Simulation summary

| Formula | System | Functional | Remark | Quadrupole coupling C_Q of ¹¹⁵In [MHz] |
|---|---|---|---|---|
| amorphous InGaZnO4 | In atom (bonded to 4 O and 1 H; to 5 O without the defect; 2.19 Å from the defect) at an O vacancy holding two H (charge 0; as two H on metals; the missing O was bonded to 1 In, 1 Ga and 1 Zn; nearest metals Ga at 1.8 Å, Zn at 2.2 Å, In at 2.3 Å, Zn at 2.8 Å and Ga at 3.6 Å) | HSE06 on r2SCAN geometries | such values missed their lab check, which had only other elements; a learned potential made the glass; includes a lasting rearrangement of the glass | -386 |